Simulation summary

compound, functional, remark, result
single Cu adatom at a densely packed step edge of Pt(100), transition-state theory on r²SCAN+rVV10, this method missed its lab check on barriers; the program warned about an electronic state, rate per path of hopping on the terrace (25 °C) 0.052 s⁻¹; rate per path of hopping on the terrace (100 °C) 32 s⁻¹; rate per path of hopping on the terrace (250 °C) 48000 s⁻¹; rate per path of hopping on the terrace (400 °C) 2.8e+06 s⁻¹
"single antimony adatom at an A-type step, with its square microfacet, on Hf(0001)", transition-state theory on PBEsol, "the same calculation in r2SCAN+rVV10 missed its lab check on barriers; only a scale, as the barrier is under 3 kT", rate per path of hopping on the terrace (25 °C) 1.2e+11 s⁻¹; rate per path of hopping on the terrace (100 °C) 1.9e+11 s⁻¹; rate per path of hopping on the terrace (250 °C) 3.3e+11 s⁻¹; rate per path of hopping on the terrace (400 °C) 4.4e+11 s⁻¹
single Ni adatom at a triangular-microfacet step edge (B step) on the (0001) face of Zr, transition-state theory on r²SCAN+rVV10 with PBEsol's prefactor, "this method missed its lab check on barriers; the adatom is metastable, as it's lower once it enters or rearranges the surface; the slab's magnetism may be an artefact; only a scale, as the barrier is under 3 kT", rate per path of hopping on the terrace (400 °C) 2e+11 s⁻¹
single Sb adatom at a triangular-microfacet step edge (B step) on the (111) face of Cu, transition-state theory on PBEsol with r²SCAN+rVV10's prefactor, "the same calculation in r2SCAN+rVV10 missed its lab check on barriers; only a scale, as the barrier is under 3 kT", rate per path of hopping on the terrace (25 °C) 4e+11 s⁻¹; rate per path of hopping on the terrace (100 °C) 5.3e+11 s⁻¹; rate per path of hopping on the terrace (250 °C) 7.3e+11 s⁻¹; rate per path of hopping on the terrace (400 °C) 8.7e+11 s⁻¹
single Rh adatom at a triangular-microfacet step edge (B step) on the (111) face of Au, transition-state theory on RPBE with r²SCAN+rVV10's prefactor, "the same calculation in r2SCAN+rVV10 missed its lab check on barriers; the adatom is metastable, as it's lower once it enters or rearranges the surface; functionals disagree on its spin", rate per path of hopping on the terrace (25 °C) 4e+09 s⁻¹; rate per path of hopping on the terrace (100 °C) 1.4e+10 s⁻¹; rate per path of hopping on the terrace (250 °C) 5.8e+10 s⁻¹
"single antimony adatom at an A-type step, with its square microfacet, on Pd(111)", transition-state theory on RPBE with PBEsol's prefactor, the same calculation in r2SCAN+rVV10 missed its lab check on barriers; the slab's magnetism may be an artefact, rate per path of hopping on the terrace (25 °C) 5.5e+10 s⁻¹
"single gold adatom at an A-type step, with its square microfacet, on Ti(0001)", transition-state theory on PBEsol, "the same calculation in r2SCAN+rVV10 missed its lab check on barriers; only a scale, as the barrier is under 3 kT", rate per path of hopping on the terrace (400 °C) 1.4e+11 s⁻¹
a single Ni adatom at a close-packed step of Ag(100), transition-state theory on PBEsol with r²SCAN+rVV10's prefactor, "the same calculation in r2SCAN+rVV10 missed its lab check on barriers; the adatom is metastable, as it's lower once it enters or rearranges the surface; functionals disagree on its spin", rate per path of hopping on the terrace (25 °C) 0.00079 s⁻¹; rate per path of hopping on the terrace (100 °C) 1.1 s⁻¹; rate per path of hopping on the terrace (250 °C) 4500 s⁻¹; rate per path of hopping on the terrace (400 °C) 450000 s⁻¹
single Ag adatom at a triangular-microfacet step edge (B step) on the (0001) face of Ru, transition-state theory on PBEsol, "the same calculation in r2SCAN+rVV10 missed its lab check on barriers; only a scale, as the barrier is under 3 kT", rate per path of hopping on the terrace (100 °C) 1e+11 s⁻¹; rate per path of hopping on the terrace (250 °C) 2e+11 s⁻¹; rate per path of hopping on the terrace (400 °C) 3e+11 s⁻¹
a single Rh adatom at a B step (with a triangular microfacet) of Ir(111), transition-state theory on PBEsol with r²SCAN+rVV10's prefactor, the same calculation in r2SCAN+rVV10 missed its lab check on barriers, rate per path of hopping on the terrace (25 °C) 1.2e+08 s⁻¹; rate per path of hopping on the terrace (100 °C) 8.6e+08 s⁻¹; rate per path of hopping on the terrace (250 °C) 8e+09 s⁻¹; rate per path of hopping on the terrace (400 °C) 2.8e+10 s⁻¹
single Ru adatom at a densely packed step edge of Nb(110), transition-state theory on PBEsol, "the same calculation in r2SCAN+rVV10 missed its lab check on barriers; the adatom is metastable, as it's lower once it enters or rearranges the surface", rate per path of hopping on the terrace (25 °C) 41000 s⁻¹; rate per path of hopping on the terrace (100 °C) 1.4e+06 s⁻¹; rate per path of hopping on the terrace (250 °C) 7.4e+07 s⁻¹; rate per path of hopping on the terrace (400 °C) 6.8e+08 s⁻¹